Within LAK on r²SCAN geometries, a Ga atom (neighbours O at 1.84, 1.84 and 1.85 Å; nearest metal Ga at 3.03 Å; 1.67 Å from the defect) with the most spin in its sphere at an O vacancy (charge +1; the missing O was bonded to 3 Ga; nearest metals Ga at 1.7 Å, Ga at 1.9 Å, Ga at 2.1 Å, Ga at 3.0 Å and Ga at 3.5 Å) in a-Ga₂O₃ (remark: a learned potential made the glass; this form is never the stable one in HSE06) is found to have a s-projected atomic spin population (PAW sphere) of 0.088 electrons, a l = 1 projected spin population in the atom's PAW augmentation sphere of 0.092 electrons and a d-projected spin population within the atomic PAW sphere of 0.009 electrons.